CsTi4Ge2Si2Te4 in Cmm2, #35 was studied in r2SCAN, where its V/N equals 25.4 Å³ per atom.
Within r2SCAN, NaMgN in Pnma is found to have a V/N of 12.8 Å³ per atom.
Within r2SCAN, Ti4C3N in R-3m, #166 is found to have a V/N of 10.0 Å³ per atom.
Within r2SCAN, Cd2B9N9 in P-1, #2 is found to have a V/N of 11.2 Å³ per atom.
GaAlF6 in P312, #149 was studied in PBE0, where its V/N equals 10.4 Å³ per atom.
Within r2SCAN, TaIr2 in I4_1/amd, #141 is found to have a V/N of 15.2 Å³ per atom.
Within r2SCAN, HgCdTe2 in I-42d, #122 is found to have a V/N of 35.3 Å³ per atom.
TiCoBe2 in I4/mmm, #139 was studied in r2SCAN, where its V/N equals 10.4 Å³ per atom.